* one adsorbed Rh atom on an Re(0001) substrate: r2SCAN+rVV10 shortest adatom–Re bond length at the global-minimum site 2.46 angstrom, vertical distance above the outermost atom of the clean surface, at the minimum-energy site 1.89 angstrom, atoms-in-molecules (AIM) charge at the lowest-energy site -0.40 e, unsigned Hirshfeld spin moment of the adatom in its ground-state adsorption site 0.00 Bohr magnetons, ΔE(hcp − fcc) -0.513 eV